First-principles data

Q: What does r2SCAN+rVV10 give for a surface As atom (bonded to 3 Ga, and to Mg of the adsorbate; 0.2 Å below the adsorbate-free surface's top heavy atom) beside intact adsorbed MgCp2 on pristine GaAs (110) facet (0.74 nm⁻² coverage) (remark: partly dissociated, with a bond stretched by over 18%)?
A: The shortest bond length As-Ga is 2.41 Å, the longest bond length As-Ga is 2.44 Å and the bond length As-Mg (to the adsorbate) is 2.60 Å.